Simulation summary

Crystal  Space group  Case  Method  Remark  Result
gaseous AlMe(OAc)  -  name: (acetato)(methyl)aluminium  ωB97X-D3(BJ)  -  aluminum–carbon distance (centre to ligand) 1.962 angstrom; aluminum–oxygen distance (centre to ligand) 1.933 angstrom; angle between the Al–C and Al–O bonds 111 °; oxygen–aluminum–oxygen angle 68 °
molybdenite (MoS₂)  P6₃/mmc, hexagonal  S-site N (N_{S}), 2H polytype, at the measured lattice, charge 0, C3v symmetry, local vibrational mode: the highest of 3  HSE06 hybrid DFT  -  harmonic vibrational frequency 613 cm^-1
4H-SiC  P6₃mc, hexagonal  Cl-H pair (Cl_{C}–Hᵢ), 4H polytype, charge +1, spin 1/2, on the quasi-cubic site of C, about C1 symmetry, nucleus: C with 4 Si at 1.86 to 1.89 Å, 4.36 Å from the atom with the most spin  HSE06 hybrid DFT  -  ¹³C Fermi contact term a 44.2 MHz; ¹³C anisotropic hyperfine parameter b (A∥ = a + 2b) 1.03 MHz; integrated spin magnetization in the atom's Voronoi volume 0.016 electrons; s-orbital spin population in the atom's PAW sphere 0.006 electrons; site-projected net spin of p character (PAW sphere) 0.005 electrons
O vacancy near the interface of monoclinic HfO₂ with its (001) face on amorphous SiO₂  -  z = 1.9 Å into a-SiO₂ (z = 0 at interface 2), bonding neighbors: 2 Si  r2SCAN meta-GGA  one site in one model; shallow levels aren't counted; a nearby site is lower; a lower state of another sort isn't counted  favoured charge state with the Fermi level at the valence band edge of monoclinic HfO₂ 2 e; equilibrium charge state q for E_F at the monoclinic HfO₂ CBM 0.00 e
a free-standing (111) film of 5 cation layers cut from polar orthorhombic (Pca21) Hf0.5Zr0.5O2  -  polar axis c, Hf and Zr in alternate planes, with 1 × (NH2⁻ added on the positive face and H⁺ added on the negative face) per 45 Å² cell  one-shot HSE06 on r2SCAN+rVV10 orbitals and geometries  not checked against measurements; sensitive to the arrangement of H; the k-mesh can miss a band edge  ionization energy at the positive polar face 6.80 eV; IE of the P⁻ face 6.59 eV; depth of the conduction band minimum below the vacuum level of the positive polar face 1.62 eV; EA (negative polar face) 1.40 eV; computed electronic band gap (counting any surface states) 5.18 eV
NiAl  Pm-3m  Cl trapped at a vacancy of Ni, Cl next to 8 Al and 6 Ni, including the vacancy's formation, Cl taken from HCl with release of H2, removed Ni referred to the pure element  RPBE on rescaled r2SCAN geometries  not checked against measurements  E_sol (no ZPE) 4.56 eV; E_sol incl. r2SCAN ZPE 4.53 eV
the gas-phase dissociative electron attachment e⁻ + ZnMe(iBu) → Zn(iBu)⁻ + CH3  -  -  PBE0-D3(BJ)//ωB97X-D3(BJ)  not checked against measurements  minimum energy thermochemically required for the reaction at 0 K 2.29 eV
conversion of adsorbed HCOOH and adsorbed chlorine into adsorbed HCOO and adsorbed HCl on Ir(111)  -  -  harmonic transition-state theory on optB88-vdW//rev-vdW-DF2  the same calculation in rev-vdW-DF2 missed its lab check on barriers  log10 of the forward rate constant in s⁻¹ at 200 °C, per site at unit coverages 9.5; log10 of the forward rate constant in s⁻¹ at 300 °C, per site at unit coverages 10.4; log10 of the forward rate constant in s⁻¹ at 400 °C, per site at unit coverages 10.9
bare W(110)  -  MoCl5 adsorbed on a full inhibitor layer of acetylacetone (enol) (bound by Hacac → C5H7O2* + ½ H2; 2.7 per nm²), less one molecule per cell,, 1.48 nm² cell  transition-state theory on optB88-vdW//r2SCAN+rVV10  not checked against measurements; with estimated vibrations  E_a(molecular desorption, 400 °C) in the Arrhenius rate law 6.01 eV; base-10 logarithm of the rate constant for desorption of the intact molecule in s⁻¹ at 250 °C -39.2; base-10 logarithm of the rate constant for desorption of the intact molecule in s⁻¹ at 400 °C -26.3; base-10 logarithm of the rate constant for desorption of the intact molecule in s⁻¹ at 550 °C -18.1
gaseous IrF3(NH2)⁻  -  triplet, anion of: amidotrifluoroiridium  ωB97X-D3(BJ)  -  net Hirshfeld charge on the Ir atom 0.24 e; minimum Hirshfeld charge on a single F atom -0.39 e; highest Hirshfeld charge on any F atom -0.34 e; stockholder (Hirshfeld) charge on the amido ligand -0.16 e; unpaired spin population on iridium from Hirshfeld analysis 1.51; lowest Hirshfeld spin population among the fluorine atoms 0.07
the aqueous cleavage of the Si-Ge bond of SiH(GeH3)(SiH3)-GeH3 (a cluster model of SiGe) by F⁻  -  3 further explicit waters, etchant at 1 mol/L, associative path  ωB97M-V/SMD//B3LYP-D4  this method missed its lab check; ωB97M-V's barriers for Ge and SiGe are far above those from measured etch rates  ΔE‡_elec(gas) contribution to ΔG‡ (25 °C) -44.7 kJ mol⁻¹; contribution of implicit solvation to the free energy of activation at 25 °C 89.2 kJ mol⁻¹; ΔZPE‡ at 25 °C -6.3 kJ mol⁻¹; thermal enthalpy component of the free energy barrier at 25 °C -1.4 kJ mol⁻¹; entropic barrier −TΔS‡ at 25 °C 58.3 kJ mol⁻¹
reaction Ru(Me-amd)* → Ru(CH3NC(CH3)NCH2)* + H* on Ru(0001)  -  Me-amd: N,N'-dimethylacetamidinate  r2SCAN+rVV10//rev-vdW-DF2  this method puts whole depositions too far uphill  ΔE_r (each adsorbed species calculated separately) -0.47 eV
amorphous In-Ga-Zn oxide (In:Ga:Zn = 1:3:6)  -  O atom (neighbours Zn at 1.89 Å (which has 4 O), Zn at 1.96 Å (4 O), In at 2.05 Å (6 O)), defect-free, quenched sample 4  r2SCAN meta-GGA  not checked against measurements; a learned potential made the glass  initial-state ΔBE(O 1s) vs. the O mean in the defect-free film -0.44 eV
amorphous In-Ga-Zn oxide (In:Ga:Zn = 3:1:2)  -  O atom (bonded to 1 In and 2 Ga; 2.73 Å from the defect) at interstitial H (charge -1; as H on metal; nearest metals In at 1.7 Å, Ga at 1.9 Å, Zn at 2.9 Å, Ga at 3.0 Å and Ga at 3.2 Å)  LAK on r2SCAN geometries  such values missed their lab check; a learned potential made the glass; usually not the lowest form at this charge  electric quadrupole coupling constant C_Q of the O-17 nucleus 5.94 MHz
the reaction MoF6* → MoF5* + F* on Mo(110) precovered with 23.2 B per nm²  -  1.12 nm² cell  harmonic transition-state theory on r2SCAN+rVV10//rev-vdW-DF2  the same calculation in rev-vdW-DF2 missed its lab check on clean surfaces' barriers; a ligand has nearly left the adsorbed molecule; only an estimate, as no saddle converged; may be too fast, as any rise to the separated fragments isn't counted  log10 of the site-normalized backward rate constant in s⁻¹ at unit coverages, 300 °C -1.0
diffusion of the Si vacancy along the Σ3 (112)[1-10] symmetric tilt grain boundary in fluorite CoSi2  -  -  r2SCAN meta-GGA  not checked against measurements  migration barrier along [1-10] 1.06 eV; migration barrier along [11-1] 1.70 eV; lowest-direction migration energy relative to bulk -0.86 eV; migration barrier in the easiest direction minus the bulk's, plus the segregation energy -1.75 eV